r2SCAN meta-GGA predicts that a Br_O center in rutile germania has a nearest-neighbor Br-Ge distance (charge state +1) of 2.22 Å and an off-center displacement of Br (charge state +1) of 0.29 Å.